First-principles data

GGA-PBE run on ZrZnP (P31m), As(P) center (next to 3 Zn and 6 Zr), 1 in 9 finished: substitutional energy = 0.46 eV
GGA-PBEsol run on B2AsSb (R3m), Si(Sb) center, 1 in 7 (remark: doubtful: it includes the strain energy of another functional's geometry) finished: substitutional energy = -0.58 eV
r2SCAN meta-GGA run on Ga2Al2N3P (Pm), O(N) center (site 3 of 3), 1 in 12 finished: substitutional energy = -1.27 eV
DFT-LDA run on IrCu6Al (R-3m), Cd(Al) center, 1 in 4 finished: substitutional energy = 1.06 eV
r2SCAN meta-GGA run on B1 germanium carbide, B(C) center, 1 in 16 finished: substitutional energy = -0.11 eV
PBEsol+D3(BJ) run on GeSi2N4 (Pm), Sb(Ge) center (site 2 of 2), 1 in 4 (remark: doubtful: it includes the strain energy of another functional's geometry) finished: substitutional energy = 4.38 eV
PBE+D3(BJ) run on ordered In0.5Ga0.5S (P63mc), Zn(In) center, 1 in 8 finished: substitutional energy = 0.67 eV
PET-OMat-S (machine-learned potential) run on V5S4 (I4/m), N(S) center, 1 in 12 finished: substitutional energy = 0.77 eV
PET-OMat-S (machine-learned potential) run on ordered W0.5Mo0.5Te2 (P-6m2), Sb(W) center, 1 in 4 (remark: doubtful: it includes the strain energy of another functional's geometry) finished: substitutional energy = 2.29 eV
PET-OMat-S (machine-learned potential) run on Fe2CoPd (P4/mmm), Al(Fe) center, 1 in 16 finished: substitutional energy = -1.46 eV
GGA-PBEsol run on Si3C (P3m1), N(C) center, 1 in 9 finished: substitutional energy = -0.30 eV
GGA-PBE run on Hf2CS (R-3m), P(S) center, 1 in 7 finished: substitutional energy = 0.46 eV
SevenNet-0 (machine-learned potential) run on GaAl5N6 (P3m1), Se substituting for N (site 5 of 6), 1 in 24 finished: substitutional energy = 3.59 eV
DFT-LDA run on ordered Hf0.5Zr0.5SSe (P3m1), Cl(S) center (next to 3 Hf), 1 in 8 (remark: doubtful: it includes the strain energy of another functional's geometry) finished: substitutional energy = -0.21 eV
MACE-MPA-0 (machine-learned potential) run on ordered Sn0.75Ge0.25O2 (Immm), In(Sn) center (site 2 of 2), 1 in 6 finished: substitutional energy = 1.48 eV
MACE-MPA-0 (machine-learned potential) run on ordered Ge0.25Si0.75O2 (P-4), Sb(Si) center (site 2 of 2), 1 in 6 finished: substitutional energy = 5.81 eV
GGA-PBEsol run on ordered Ga0.75Al0.25Sb0.5As0.5 (P-4m2), Be(Al) center, 1 in 4 finished: substitutional energy = 0.48 eV
GGA-PBEsol run on HfZr2N3 (P-3m1), Ta(Zr) center, 1 in 8 finished: substitutional energy = 1.76 eV
vdW-DF run on B3Al2P5 (Cm), Ti substituting for Al (site 1 of 2), 1 in 6 (remark: doubtful: it includes the strain energy of another functional's geometry) finished: substitutional energy = 0.96 eV
GGA-PBE run on lanthanum yttrium oxide (P3m1), Zr(Y) center, 1 in 6 (remark: doubtful: it includes the strain energy of another functional's geometry) finished: substitutional energy = 2.28 eV
r²SCAN+D3(BJ) run on 2H-gallium(II) sulfide, Cd(Ga) center, under -2.25% of biaxial strain in the (0001) plane, 1 in 16 (remark: doubtful: it includes the strain energy of another functional's geometry) finished: substitutional energy = 1.87 eV
GGA-PBEsol run on ordered Hf0.75Zr0.25N (Pm-3m), S(N) center (next to 4 Hf and 2 Zr), 1 in 16 (remark: doubtful) finished: substitutional energy = 2.89 eV
PBE+D3(BJ) run on MgZn2S3 (P3m1), Se substituting for S (site 5 of 6), 1 in 24 (remark: doubtful: it includes the strain energy of another functional's geometry) finished: substitutional energy = 0.72 eV
optB88-vdW run on ZnBi2SnO6 (R3), Ti(Bi) center (site 2 of 2), 1 in 8 (remark: doubtful: it includes the strain energy of another functional's geometry) finished: substitutional energy = -3.43 eV
r2SCAN meta-GGA run on Zn2Al5 (C2/m), In(Zn) center, under +1.5% of biaxial strain in the (001) plane ({311} on the underlying cubic axes), 1 in 10 (remark: doubtful: it includes the strain energy of another functional's geometry) finished: substitutional energy = 0.31 eV
DFT-LDA run on NbW3S8 (Pmm2), Te(S) center (site 3 of 4), 1 in 16 (remark: doubtful: it includes the strain energy of another functional's geometry) finished: substitutional energy = 1.86 eV
rev-vdW-DF2 run on ordered PtS0.6Se1.4 (P3m1), Bi(Se) center (site 6 of 7), 1 in 21 finished: substitutional energy = 0.49 eV
GGA-PBE run on iron (I4/mmm), Al(Fe) center, 1 in 32 finished: substitutional energy = -0.68 eV
MACE-MPA-0 (machine-learned potential) run on beta-sodium disulfide, Br(S) center, 1 in 16 finished: substitutional energy = -0.95 eV
MACE-MPA-0 (machine-learned potential) run on AgAl5 (P2/m), Ti(Al) center (next to 1 Ag and 11 Al), 1 in 30 finished: substitutional energy = -1.11 eV
rev-vdW-DF2 run on trigonal selenium (P3121), Sb(Se) center, 1 in 27 (remark: doubtful: it includes the strain energy of another functional's geometry) finished: substitutional energy = -0.01 eV
DFT-LDA run on PTO (Pm), Ga(Pb) center, 1 in 6 (remark: doubtful: it includes the strain energy of another functional's geometry) finished: substitutional energy = 0.89 eV